Computed values

ωB97X-D3(BJ) predicts that the metathesis reaction Rh(C₂H₅)Cl₂ + Zn(C₂H₅)₂ → Rh(C₂H₅)₂Cl + Zn(C₂H₅)Cl in the gas phase has a newly formed Rh–C bond distance in product 1 of 1.99 Å, a Mayer bond index for the Rh-C bond formed in the first product of 1.03, a Hirshfeld stockholder charge on the first product's rhodium atom of 0.34 e, a Zn-Cl bond length in the second product (bond formed by the reaction) of 2.11 Å, a Mayer's bond order for the new zinc-chlorine bond in the second-listed product of 1.02 and a Zn Hirshfeld charge (product 2) of 0.50 e.